Simulation summary

At the DFT-HSE06 level, a trigonal Ca3N2(11-20) slab (space group #164) (slab thickness = 11.5 Å) shows an ionization energy of 3.23 eV.
At the DFT (LDA) level, the (100) surface of SrNiGa3 (space group I4mm) (10.7 Å film) shows a theoretical band gap of 0.00 eV.
At the r2SCAN+SOC level, rhombohedral Pt3RhCa2 (space group #166) shows a density of states within about 0.4 eV of the Fermi level of 0.489 states/eV per atom.
At the DFT-r2SCAN level, monoclinic Sn3InPt2Sr2 (space group #8) shows a density of states within about 0.2 eV of the Fermi level of 0.361 states/eV per atom.
According to DFT-r2SCAN, a neutral Ge vacancy in Ga2GeBi (space group I-42d) (32-atom cell) has a density of states within about 0.4 eV of the Fermi level of 0.493 states/eV per atom.
At the B3PW91 level, CsKNH5 (space group Cm) (remark: doubtful: the cell and its end members may not have kept one structure) shows an energy of mixing from Cs2NH5 and K2NH5 in the Cm structure of 7.178 meV/atom.
According to DFT-PBEsol, a neutral tellurium vacancy in rhombohedral Sc8As3Te3Se (space group #166) (supercell size: 30 atoms) has a density of states within about 0.4 eV of the Fermi level of 0.586 states/eV per atom.
According to DFT-r2SCAN, hexagonal Co11Ir3 (space group #187) has a density of states within about 0.4 eV of the Fermi level of 0.907 states/eV per atom, a spin polarisation near the Fermi level of -49.67 %, a shear modulus (Hill average) of 99.06 GPa, a Young's modulus (Hill average) of 261.8 GPa, an elastic constant C11 of 392.2 GPa and an elastic constant C12 of 209.1 GPa.
At the TASK level, monoclinic Li2MgSiSe2S2 (space group #5) shows a hole mass (harmonic mean over directions) of 1.472 m_e.
According to optB88-vdW, the (110) surface of IrInO4 (space group I41md) (7.0 Å film) (remark: doubtful: it includes the strain energy of another functional's geometry) has a surface energy of 1.33 J/m2.
According to DFT-PBEsol, a tetragonal Rh3TiHf2(101) slab (space group #123) (slab thickness = 8.8 Å) has a surface energy of 2.34 J/m2.
According to optB88-vdW, a monoclinic CsC2N5(001) slab (space group #15) (slab thickness = 15.0 Å) (remark: doubtful: it includes the strain energy of another functional's geometry) has a surface energy of 0.18 J/m2.
According to MACE-MPA-0 (machine-learned potential), Rb4AlIn5 (space group I4mm) has a volume of 38.6 Å³/atom.
At the DFT-PBEsol level, orthorhombic InNi2La (space group #51) shows a density of states within about 0.4 eV of the Fermi level of 0.659 states/eV per atom.
At the SCAN+rVV10 level, a tetragonal MoW8(110) slab (space group #139) (slab thickness = 20.0 Å) shows a work function of 4.95 eV.
According to DFT-HSE06, germanium-site tin in rhombohedral GeTe (1 in every 27 substituted) has a substitution energy of -0.28 eV.
At the DFT-r2SCAN level, a neutral barium vacancy in tetragonal In4Ir4Ba3 (space group #121) (supercell size: 33 atoms) shows a density of states within about 0.4 eV of the Fermi level of 0.646 states/eV per atom.
At the DFT-r2SCAN level, a tetragonal ZnPt5Co4(110) slab (space group #123) (slab thickness = 5.7 Å) shows a net moment of 1.03 μB/atom.
At the DFT (LDA) level, a trigonal Cs3F2Cl(10-10) slab (space group #164) (slab thickness = 11.4 Å) (remark: doubtful: it includes the strain energy of another functional's geometry) shows a surface energy of 0.32 J/m2.
According to DFT-r2SCAN, a trigonal ZnCd2MgSe4(11-20) slab (space group #156) (slab thickness = 10.5 Å) has a surface energy of 0.35 J/m2.
At the r2SCAN+SOC level, a hexagonal Al5Mn(10-10) slab (space group #189) (slab thickness = 4.0 Å) shows a theoretical band gap of 0.00 eV.
According to MS0, a neutral tantalum vacancy in triclinic Nb5TaAs2P4 (space group #1) (supercell size: 48 atoms) has a theoretical gap between filled and empty levels of 0.000 eV.
At the PET-OMat-S (machine-learned potential) level, neutral interstitial yttrium in trigonal Sn2Al3RhY3 (space group #157) (27-atom cell, chemical potentials of the pure elements) (remark: doubtful: a label or description may not fit the structure that was computed) shows a defect formation energy of 2.90 eV.
At the AM05 level, a neutral palladium vacancy (8-fold site) in tetragonal Al3CuPd4 (space group #123) (32-atom cell, chemical potentials of the pure elements) (remark: doubtful: it includes the strain energy of another functional's geometry) shows a defect formation energy of 1.97 eV.
According to DFT-r2SCAN, tetragonal InBa4O (space group #88) has an energy of formation of -1.07 eV/atom.
At the DFT-HSE06 level, a monoclinic Ti6C5(110) slab (space group #12) (slab thickness = 4.4 Å) (remark: doubtful: it includes the strain energy of another functional's geometry) shows a surface energy of 3.15 J/m2.
At the SG4 level, a rhombohedral In5Te2Se2S(11-20) slab (space group #160) (slab thickness = 8.3 Å) (remark: doubtful: it includes the strain energy of another functional's geometry) shows a surface energy of 0.28 J/m2.
At the MS-B86bl level, orthorhombic Pd5Mo (space group #65) shows a density of states within about 0.2 eV of the Fermi level of 0.834 states/eV per atom.
According to DFT-HSE06, Pb5MgTe3Se3 (space group P4/mmm) has a lattice constant a of 4.475 Å, a lattice constant c of 18.58 Å, a density of 7.501 g/cm³, a mean distance to the nearest neighbour of 3.015 Å and a mean distance from Te to its nearest neighbour of 2.939 Å.
According to PBEsol+DMFT, hexagonal Al3AuRh2Zr3 (space group #189) has a largest lasting moment of a d shell in the paramagnet of 0.050 μB, a largest instantaneous moment of a d shell of 1.220 μB and a mass enhancement of the quasiparticles of 1.028.
At the DFT (LDA) level, Mg5S3Se2 (space group Immm) (remark: doubtful: it includes the strain energy of another functional's geometry) shows an energy of formation of -1.47 eV/atom.
According to DFT-PBEsol, a trigonal ZrHfO(11-20) slab (space group #156) (slab thickness = 4.8 Å) has a surface energy of 1.98 J/m2.